DFT results

compound, space group, theory, incompressibility [GPa]
GeAs, C2/m, r2SCAN meta-GGA, 21
rhombohedral scandium niobium nitride ScNbN2, "R-3m, #166", DFT (PBEsol), 275
CrB-type SrGe, "Cmcm, #63", r2SCAN meta-GGA, 42
monoclinic lead vanadium oxide PbV2O7, "P21, #4", r2SCAN+U, 30
orthorhombic calcium vanadium oxide CaV3O4, "Pmma, #51", r2SCAN+U, 163
K4Bi2S, C2/m, r2SCAN+rVV10, 19
orthorhombic cesium rhenium oxide CsReO4, "Pbcn, #60", r2SCAN+rVV10, 16
rhombohedral intermetallic Nd3Pt2, "R-3, #148", r2SCAN meta-GGA, 72
trigonal thallium copper scandium sulfide Tl4Cu5Sc9S18, "P31m, #157", r2SCAN+rVV10, 42
orthorhombic sodium copper aluminum sulfide NaCuAl2S4, "Pmn21, #31", r2SCAN meta-GGA, 64
HfPt7Cu, P312, r2SCAN meta-GGA, 243
tetragonal intermetallic Y2Mg7Sn, "P4/mmm, #123", r2SCAN meta-GGA, 41
TaW2Co2NiB3, P21/c, DFT-LDA, 352
La3Lu3MoSb2, P-62m, DFT (PBEsol), 62
orthorhombic Al2CS, "Pna21, #33", r2SCAN+rVV10, 121
KCa2Ni2Ru4P6, I4/mmm, r2SCAN meta-GGA, 84
trigonal Hf9GeTe17, "P3m1, #156", r2SCAN meta-GGA, 21
Th2NiPtSn2, P-4m2, r2SCAN+rVV10, 114
tetragonal thallium barium molybdenum oxide TlBa4Mo5O20, "I41/a, #88", r2SCAN+U, 61
Sc13Ru7IrPt6Si, P1, r2SCAN meta-GGA, 165
orthorhombic Bi2Se2S, "Pnma, #62", r2SCAN+rVV10, 36
monoclinic AsO2, "P21, #4", r2SCAN+rVV10, 26
monoclinic chromium hafnium niobium telluride CrHfNb10Te16, "Pm, #6", r2SCAN meta-GGA, 54
KAl7Si2F30, R-3m, r2SCAN meta-GGA, 32
tetragonal Hg4CdTeS4, "I-4, #82", r2SCAN+rVV10, 56
monoclinic molybdenum nitride Mo4N5, "C2/m, #12", r2SCAN meta-GGA, 333
tetragonal Cs2Ba4CuZn4Ge4Si25, "I-4, #82", r2SCAN meta-GGA, 71
tetragonal palladium gallium arsenide Pd7GaAs2, "I4/mmm, #139", r2SCAN meta-GGA, 160
orthorhombic yttrium tungsten boride YWB4, "Pbam, #55", r2SCAN meta-GGA, 229
monoclinic nickel platinum gallium sulfide Ni7PtGa16S32, "Cm, #8", r2SCAN+rVV10, 45
Zn3Ge7P6, P-4m2, r2SCAN meta-GGA, 80
rhombohedral cesium yttrium telluride CsYTe2, "R-3m, #166", r2SCAN+rVV10, 31